Computed values

The 60 Ga atoms in amorphous gallium zinc oxide with an atomic Ga:Zn ratio of 5:1 (defect-free, melt-quenched sample 6) was studied in r²SCAN (remark: not checked against measurements; a learned potential made the glass), where its standard deviation of per-atom Ga 1s binding-energy shifts in the initial-state approximation equals 0.28 eV, its most negative Ga 1s core-level binding-energy shift from the average (initial-state approximation) equals -0.81 eV and its initial-state E<sub>B</sub>,max − ⟨E<sub>B</sub>⟩ for the Ga 1s level of these atoms equals 0.62 eV.

The 60 Ga atoms in amorphous indium gallium oxide with an atomic In:Ga ratio of 1:5 (defect-free, melt-quenched sample 7) was studied in r²SCAN (remark: not checked against measurements; a learned potential made the glass), where its standard deviation of per-atom Ga 1s binding-energy shifts in the initial-state approximation equals 0.32 eV, its most negative Ga 1s core-level binding-energy shift from the average (initial-state approximation) equals -0.68 eV and its initial-state E<sub>B</sub>,max − ⟨E<sub>B</sub>⟩ for the Ga 1s level of these atoms equals 0.85 eV.